Compound	System	Method	Remark	Shift relative to r2SCAN in the migration barrier over 10 Å from the lowest site [eV]
an extra Ag atom in amorphous sp²-bonded BN	charge +1, mean over cells	RPA on r²SCAN's orbitals	not checked against measurements; the glass is a bond-switching model; from 1 of 3 cells	0.00